Calculated properties

A (100) slab of Cr3B4 in Immm, no. 71 (thickness t = 7.2 Å) was studied in DFT (PBE) (remark: doubtful), where its density of states within about 0.2 eV of the Fermi energy equals 0.742 states/eV per atom.
Within DFT-LDA, the (100) surface of WMoSi4 in C2/m (11.7 Å film) is found to have a density of states within about 0.2 eV of the Fermi energy of 0.402 states/eV per atom.
Hf2CSi in Pmn21, no. 31 was studied in DFT (PBE), where its density of states within about 0.2 eV of the Fermi energy equals 0.438 states/eV per atom.
A (100) slab of GaSb (gallium(III) antimonide) in I-4m2, no. 119 (thickness t = 16.3 Å) was studied in LDA (VWN) (remark: doubtful), where its density of states within about 0.2 eV of the Fermi energy equals 0.435 states/eV per atom.
Within DFT (PBEsol), a (0001) slab of hcp elemental iron in P63/mmc, no. 194 (thickness t = 7.6 Å) (remark: doubtful) is found to have a density of states within about 0.2 eV of the Fermi energy of 1.573 states/eV per atom.
The (111) surface of NiSi2 in Fm-3m (18.7 Å film) was studied in DFT (PBEsol), where its density of states within about 0.2 eV of the Fermi energy equals 0.311 states/eV per atom.
A (10-10) slab of ordered In0.5Al0.5As in P-3m1, no. 164 (thickness t = 13.3 Å) was studied in WC, where its density of states within about 0.2 eV of the Fermi energy equals 0.427 states/eV per atom.
Within DFT (PBEsol), a (10-10) slab of FeMnTe2 in P-3m1, no. 164 (thickness t = 10.6 Å) (remark: doubtful) is found to have a density of states within about 0.2 eV of the Fermi energy of 0.758 states/eV per atom and a spin polarization around the Fermi energy of -18.84 %.